{"compound": "Nb on W's site beside F on Se's site in free-standing monolayer 2H-WSe₂", "method": "r²SCAN+rVV10", "remark": "such values missed their lab check", "transition level ε(-/0) measured from the VBM [eV]": 1.69, "transition level ε(-/0) measured down from the CBM [eV]": 0.01, "vacuum-referenced (0/-1) charge transition level [eV]": -3.65}
{"compound": "c-silicon", "system": "(Feᵢ + B_Si) complex, net spin 4 μB at charge +1 and 3 μB at charge 0", "method": "HSE06", "transition level ε(0/+) measured from the VBM [eV]": 0.08, "transition level ε(0/+) measured down from the CBM [eV]": 1.06}
{"compound": "4H-silicon carbide", "system": "(Ge_Si + F_C) complex, in its lowest form at each charge", "method": "r2SCAN", "remark": "not checked against measurements", "transition level ε(0/+) measured from the VBM [eV]": 2.39, "∂(ε(+1/0) − E_VBM)/∂P [meV/GPa]": 11, "d[EC − ε(+1/0)]/dP [meV/GPa]": -9}
{"compound": "ferroelectric LiTaO3", "space_group": "R3c", "system": "interstitial As", "method": "r²SCAN with HSE06 band edges", "remark": "a lower state may be missing; an unsure finite-size correction; the host's gap is unsure; the guest may have taken a host atom's site", "transition level ε(3+/5+) measured from the VBM [eV]": 2.90, "transition level ε(3+/5+) measured down from the CBM [eV]": 2.53}
{"compound": "trigonal yttrium oxyfluoride", "system": "C_Y defect", "method": "r²SCAN with HSE06 band edges", "remark": "an unsure finite-size correction; the carriers may be the host's own; a charge may not be stable; the host's gap may be too narrow; this method missed its lab check", "transition level ε(5-/4-) measured from the VBM [eV]": 6.27, "transition level ε(5-/4-) measured down from the CBM [eV]": 0.37}
{"compound": "rutile germania", "space_group": "P4₂/mnm", "system": "Hg_Ge defect, net spin 1 μB at charge -1 and 0 μB at charge -2", "method": "HSE06", "transition level ε(2-/-) measured from the VBM [eV]": 2.41, "transition level ε(2-/-) measured down from the CBM [eV]": 1.36}
{"compound": "Si2N2O", "space_group": "Cmc21", "system": "Fe on Si's site, net spin 3 μB at charge +1 and 4 μB at charge 0", "method": "HISS", "remark": "the spin is unsure; this method missed its lab check", "transition level ε(0/+) measured from the VBM [eV]": 0.65, "transition level ε(0/+) measured down from the CBM [eV]": 6.78}
{"compound": "YAl₃N₄", "space_group": "Cm", "system": "Mn_Al defect, an ordered alloy, on the 2a site with 4 N neighbours at a mean 1.95 Å", "method": "r²SCAN with HSE06 band edges", "remark": "less sure for a partly filled d or f shell; the host's gap may be too narrow; this method missed its lab check", "transition level ε(+/3+) measured from the VBM [eV]": 0.83, "transition level ε(+/3+) measured down from the CBM [eV]": 2.88, "transition level ε(0/+) measured from the VBM [eV]": 1.32, "transition level ε(0/+) measured down from the CBM [eV]": 2.39, "transition level ε(-/0) measured from the VBM [eV]": 2.08, "transition level ε(-/0) measured down from the CBM [eV]": 1.63}
{"compound": "monoclinic arsenic selenide", "system": "Ca_As defect, on the 4e site with 3 Se neighbours at a mean 2.42 Å", "method": "DD-RSH-CAM", "remark": "this method missed its lab check", "transition level ε(-/+) measured from the VBM [eV]": 0.97, "transition level ε(-/+) measured down from the CBM [eV]": 1.19}
{"compound": "baddeleyite (zirconium dioxide)", "system": "(Ti_Zr + La_Zr) complex, in its lowest form at each charge", "method": "r2SCAN", "remark": "not checked against measurements", "transition level ε(2-/-) measured from the VBM [eV]": 3.67, "∂(ε(-1/-2) − E_VBM)/∂P [meV/GPa]": 12, "d[EC − ε(-1/-2)]/dP [meV/GPa]": -11}
{"compound": "interstitial Au in amorphous HfO₂", "system": "mean over cells' lowest sites", "method": "r2SCAN", "remark": "not checked against measurements; a learned potential made the glass", "transition level ε(+/3+) measured from the VBM [eV]": 0.60, "transition level ε(-/+) measured from the VBM [eV]": 2.49}
{"compound": "α-aluminum oxide", "system": "Te_O defect, net spin 0 μB at charge +4 and 1 μB at charge +3", "method": "HSE06", "remark": "it has rearranged away from the named sites; one charge is never the lowest (negative U); an unsure charge correction", "transition level ε(3+/4+) measured from the VBM [eV]": 3.39, "transition level ε(3+/4+) measured down from the CBM [eV]": 4.72}
{"compound": "diamond-cubic germanium", "system": "(C_Ge + As_Ge) complex, net spin 1 μB at charge 0 and 0 μB at charge -1", "method": "HSE06", "remark": "the pair isn't bound at some charges", "transition level ε(-/0) measured from the VBM [eV]": 0.60, "transition level ε(-/0) measured down from the CBM [eV]": 0.19}
{"compound": "monoclinic hafnia", "space_group": "P2₁/c", "system": "(Cuᵢ + Ba_Hf) complex, in its lowest form at each charge", "method": "DD-r²SCAN", "remark": "not checked against measurements", "transition level ε(3-/-) measured from the VBM [eV]": 5.74, "∂(ε(-1/-3) − E_VBM)/∂P [meV/GPa]": 31, "d[EC − ε(-1/-3)]/dP [meV/GPa]": -24}
{"compound": "Zr on Mo's site beside O on S's site in free-standing monolayer 2H-MoS2", "method": "r²SCAN+rVV10 + spin-orbit coupling", "remark": "such values missed their lab check", "transition level ε(0/+) measured from the VBM [eV]": -0.26, "transition level ε(0/+) measured down from the CBM [eV]": 1.99, "vacuum-referenced (+1/0) charge transition level [eV]": -6.39, "transition level ε(-/0) measured from the VBM [eV]": 0.74, "transition level ε(-/0) measured down from the CBM [eV]": 0.99, "vacuum-referenced (0/-1) charge transition level [eV]": -5.38}
{"compound": "rutile titania", "system": "Mg_Ti defect, net spin 0 μB at charge 0 and 1 μB at charge -1, in a metastable form at charge -1", "method": "HISS", "remark": "the same atoms are lower as another defect; one charge is never the lowest (negative U); depends on the cell's size; this method missed its lab check", "transition level ε(-/0) measured from the VBM [eV]": 3.24, "transition level ε(-/0) measured down from the CBM [eV]": 0.91}
{"compound": "beta-silicon nitride", "space_group": "P6₃/m", "system": "(V_N + Hf_Si) complex, on the N site with 3 Si neighbours at a mean 1.73 Å, net spin 1 μB at charge 0 and 0 μB at charge -1", "method": "DD-r²SCAN", "transition level ε(-/0) measured from the VBM [eV]": 3.53, "transition level ε(-/0) measured down from the CBM [eV]": 3.42}
{"compound": "zinc-blende SiGe", "space_group": "F-43m", "system": "Ir on Si's site, an ordered alloy, net spin 0 μB at charge +1 and 1 μB at charge 0", "method": "HISS", "remark": "this method missed its lab check", "transition level ε(0/+) measured from the VBM [eV]": 0.62, "transition level ε(0/+) measured down from the CBM [eV]": 0.73}
{"compound": "1T-hafnium disulphide", "space_group": "P3̄m1", "system": "Au_Hf defect", "method": "G₀W₀@r²SCAN + r²SCAN+rVV10 relaxation energies", "remark": "spin-orbit coupling matters here, and is left out; less sure for a partly filled d or f shell; a charge may not be stable; not converged with the cell's size; not checked against measurements", "transition level ε(0/+) measured from the VBM [eV]": 0.63}
{"compound": "bromellite (beryllia)", "system": "Fe_Be defect", "method": "HSE06", "remark": "less sure for a partly filled d or f shell; the host's gap may be too narrow; this method missed its lab check", "transition level ε(0/+) measured from the VBM [eV]": 3.40, "transition level ε(0/+) measured down from the CBM [eV]": 6.17, "transition level ε(-/0) measured from the VBM [eV]": 6.70, "transition level ε(-/0) measured down from the CBM [eV]": 2.86, "transition level ε(2-/-) measured from the VBM [eV]": 8.88, "transition level ε(2-/-) measured down from the CBM [eV]": 0.69}
{"compound": "zinc-blende gallium(III) arsenide", "space_group": "F4̄3m", "system": "(V_Ga + Si_As) complex, in its lowest form at each charge", "method": "HSE06", "remark": "the pair may not be bound", "transition level ε(3-/2-) measured from the VBM [eV]": 1.15, "∂(ε(-2/-3) − E_VBM)/∂P [meV/GPa]": 4, "d[EC − ε(-2/-3)]/dP [meV/GPa]": 113}
{"compound": "tetragonal PTO", "system": "Re_Ti defect", "method": "DD-RSH-CAM", "remark": "spin-orbit coupling matters here, and is left out; less sure for a partly filled d or f shell", "transition level ε(2+/3+) measured from the VBM [eV]": 1.21, "transition level ε(2+/3+) measured down from the CBM [eV]": 2.65, "transition level ε(+/2+) measured from the VBM [eV]": 1.72, "transition level ε(+/2+) measured down from the CBM [eV]": 2.14, "transition level ε(0/+) measured from the VBM [eV]": 2.00, "transition level ε(0/+) measured down from the CBM [eV]": 1.86}
{"compound": "α-quartz silicon dioxide", "system": "(S_O + Mg_Si) complex, in its lowest form at each charge", "method": "DD-r²SCAN", "remark": "not checked against measurements", "transition level ε(-/0) measured from the VBM [eV]": 5.60, "∂(ε(0/-1) − E_VBM)/∂P [meV/GPa]": 106, "d[EC − ε(0/-1)]/dP [meV/GPa]": 23}
{"compound": "wurtzite aluminum nitride", "system": "(V_N + Ge_Al) complex, net spin 0 μB at charge +2 and 1 μB at charge +1", "method": "DD-r²SCAN", "transition level ε(+/2+) measured from the VBM [eV]": 3.50, "transition level ε(+/2+) measured down from the CBM [eV]": 3.14}